Simulation summary

With r2SCAN+U, we obtain for NaCoScCl6 (P-31c, no. 163) a nearest-neighbour bond length d(Co–Cl) of 2.46 Å, a nearest-neighbour bond length d(Sc–Cl) of 2.49 Å and a nearest-neighbour bond length d(Na–Cl) of 2.82 Å.
With r2SCAN, we obtain for SrPdAs (P-6m2, no. 187) a nearest-neighbour bond length d(Pd–As) of 2.48 Å and a nearest-neighbour bond length d(Sr–Pd) of 3.33 Å.
With r2SCAN+U, we obtain for CoAsO4 (Imma, no. 74) a nearest-neighbour bond length d(As–O) of 1.80 Å and a nearest-neighbour bond length d(Co–O) of 1.91 Å.
Calculations on hexagonal diamond Sn with r2SCAN yield a closest Sn–Sn contact distance of 2.84 Å.